| Crystal | Space group | System | Functional | Remark | Result |
|---|---|---|---|---|---|
| silicon carbide (SiC) | F-43m | fluorine on the carbon sublattice at the Si-core 90° Shockley partial dislocation, Burgers vector 1/6⟨112⟩, line along ⟨110⟩, glide plane (111), core structure: glide set, with the double-period reconstruction, one defect per 12.3 Å of line | HSE06 on r²SCAN geometries | the same calculation in r2SCAN missed its lab check in Si | binding energy to the dislocation (positive if they attract, Fermi level at mid-gap, charge +1 at the core and +2 in the bulk) 2.10 eV; binding energy to the dislocation (positive if they attract, charge +1) 2.23 eV |
| AlN | P63mc | P on N's site at the threading screw (c-type) dislocation, Burgers vector [0001], line along [0001], lowest core structure found, one defect per 10.0 Å of line | r2SCAN | this method missed its lab check in Si; the core shifts or is rebuilt, so it depends on the defects' spacing | binding energy to the dislocation (positive if they attract, Fermi level 1.18 eV above the valence band) 6.07 eV; binding energy to the dislocation (positive if they attract, Fermi level 3.33 eV above the valence band) 4.43 eV |